Calculated properties

Task: estimate the rev-vdW-DF2 result for the reaction Hf(CH3O)(MeCp)2(NH2)* → Hf(CH3OH)(MeCp)2(NH)* on Hf/N-terminated HfN(100) (remark: this method puts whole depositions too far uphill; a pose with a barely broken bond is lower).
Answer: reaction energy (each species adsorbed separately) 2.08 eV

Task: estimate the r²SCAN on r²SCAN+rVV10 geometries result for one HF molecule in amorphous SiO_x network with stoichiometry x = 1.75 (represented by Si40O70) (at one cell's bottleneck, in a ring of 8 Si and 7 O atoms, centred 2.48 Å from the nearest atom of the undisturbed glass, closest contact H to O 1.66 Å) (remark: not checked against measurements; the glass is a bond-switching model).
Answer: barrier to permeation (highest point of the easiest path through the glass, relative to the free gas) -0.08 eV and barrier to diffusion (highest point of the easiest path through the glass, relative to the lowest site) 0.31 eV

Q: What does DFT (PBEsol) give for the band of the bend of OH bonded to Ga (the higher in wavenumber of 2 such; one mode per cell) at the reacting site before the step O-H* + SiMe3(NMe2) → O-SiMe3* + HNMe2 on amorphous InGaZnO4 surface with 6.9 OH groups per nm² (simulation cell of 1.2 nm²) (remark: such values missed their lab check in r2SCAN+rVV10; one small patch, and a learned potential made the glass)?
A: The harmonic wavenumber is 1018 cm-1.

Q: What does ωB97X-D3(BJ) give for the product complex of the gas-phase protolysis Pt(CH3)3Cp + CH3OH → Pt(CH3O)(CH3)3 + CpH (singlet)?
A: The Pt-C distance (bond that the reaction breaks) is 2.47 Å, the Pt-C Mayer bond order (bond that the reaction breaks) is 0.49, the H-O distance (bond that the reaction breaks) is 4.88 Å, the H-O Mayer bond order (bond that the reaction breaks) is 0.00, the Pt-O distance (bond that the reaction forms) is 2.00 Å and the Pt-O Mayer bond order (bond that the reaction forms) is 0.63.